DFT results

4H-silicon carbide (P6$_{3}$mc), calcium at the silicon position ($\mathrm{Ca_{Si}}$), on the 2a site with 4 C neighbours at a mean 1.88 Å / DD-RSH-CAM / minimum Ca–C interatomic distance in charge state +1 2.24 Å / Ca off-site displacement, q = +1 0.12 Å / minimum Ca–C interatomic distance in charge state 0 2.23 Å / Ca off-site displacement, q = 0 0.21 Å / minimum Ca–C interatomic distance in charge state -1 2.23 Å / Ca off-site displacement, q = -1 0.17 Å